Simulation summary

Na2MnHfTe4 (P2/m); r2SCAN+SOC; magnetocrystalline anisotropy constant: 0.0016 MJ/m³; magnetic anisotropy energy (MAE): 0.0022 meV per magnetic atom